Simulation summary

Within HSE06+BSE, orthorhombic CFN in Pmmn is found to have an exciton binding energy (lowest direct state) of 3.476 eV, a first bright exciton energy EX of 4.086 eV and a refractive index n at 589 nm with electron-hole interaction of 1.524.
Zr3Au2 in I4/mmm was studied in HISS+SOC, where its volume per atom equals 20.6 Å³/atom.